| Crystal | Symmetry | System | Theory | Remark | Result |
|---|---|---|---|---|---|
| zinc-blende BAs | - | carbon-on-arsenic substitution complexed with a carbon-on-arsenic substitution, charge 0, Cs symmetry, atom: the defect's C with the longer distance to its nearest B, with 3 B as neighbours | r²SCAN | the structure may be metastable in r2SCAN; a nearby empty level may soften the modes too much; further local modes may be missing | largest principal self-force constant with all other atoms frozen 23.8 eV/Å²; intermediate principal value of the onsite force-constant tensor Φ_ii (all other atoms clamped) 23.2 eV/Å²; smallest eigenvalue of the on-site force-constant matrix with all other atoms held fixed 12.8 eV/Å² |
| cubic C | #227 | substitutional nitrogen impurity complexed with a hydrogen interstitial, charge +1, C3v symmetry, atom: the defect's H, with 1 N and 1 C as neighbours | r²SCAN | - | largest principal self-force constant with all other atoms frozen 24.5 eV/Å²; intermediate principal value of the onsite force-constant tensor Φ_ii (all other atoms clamped) 4.64 eV/Å²; smallest eigenvalue of the on-site force-constant matrix with all other atoms held fixed 4.60 eV/Å²; ΔZPE (H − D, harmonic approximation) 86 meV |
| zinc-blende GaAs | F-43m | Se on As's site next to Si on As's site, charge 0, Cs symmetry, atom: the defect's Si, with 4 Ga as neighbours | r²SCAN | - | largest principal self-force constant with all other atoms frozen 13.6 eV/Å²; intermediate principal value of the onsite force-constant tensor Φ_ii (all other atoms clamped) 13.4 eV/Å²; smallest eigenvalue of the on-site force-constant matrix with all other atoms held fixed 12.2 eV/Å² |
| 4H-SiC | P63mc | B on C's site next to interstitial F, 4H polytype, charge +4, Cs symmetry, atom: the defect's F, with 2 Si as neighbours | r²SCAN | - | largest principal self-force constant with all other atoms frozen 15.1 eV/Å²; intermediate principal value of the onsite force-constant tensor Φ_ii (all other atoms clamped) 5.15 eV/Å²; smallest eigenvalue of the on-site force-constant matrix with all other atoms held fixed 4.66 eV/Å² |